Calculated properties

amorphous InGaZnO4, O atom (of a hydroxyl; neighbours Zn at 1.93 Å (which has 4 O), In at 2.08 Å (6 O); H at 0.986 Å; 0.99 Å from the defect) at interstitial H (charge +1; as a hydroxyl; nearest metals Zn at 2.5 Å, In at 2.6 Å, Ga at 3.0 Å, In at 3.0 Å and In at 3.2 Å) by LAK ΔSCF on r2SCAN geometries (remark: a learned potential made the glass; includes a lasting rearrangement of the glass; without the cell's charged background, about 0.2 eV higher per unit of positive charge) -> core-electron binding energy shift ΔCEBE of O 1s from the O mean in the defect-free film 1.12 eV
amorphous ZrO2 on amorphous Al2O3, O atom (bonded to 3 Zr at 2.06 to 2.12 Å; 4.9 Å from the defect's centre; 4.0 Å into the amorphous ZrO2 from the interface) at an O vacancy (charge 0; 0.3 Å into the amorphous Al2O3 from the interface) in a stack by HSE06 ΔSCF (remark: atoms' shifts narrowly missed their lab check; one small model of the interface) -> O 1s CLS vs. the same atom with the defect absent 0.03 eV
bare Si(100) p(2×2) surface with tilted dimers, O atom (bonded to H and C, and to Si of the surface) of intact adsorbed MeOH, coverage 0.85 per nm² by HSE06 ΔSCF on r2SCAN+rVV10 geometries (remark: not checked against measurements) -> O 1s BE shift from O bonded to H and C in methanol vapor 0.95 eV
cubic In<sub>2</sub>O<sub>3</sub>, V<sub>In</sub>-Hf<sub>In</sub> associate, charge -2, on the In site with 6 O at 2.18 Å and the In site with 6 O at 2.13 to 2.23 Å, atom: O with 3 In at 2.04 to 2.13 Å, 2.5 Å from the defect by PBEsol ΔSCF on r2SCAN geometries (remark: such values missed their lab check) -> O 1s binding energy shift with respect to the pristine bulk -1.43 eV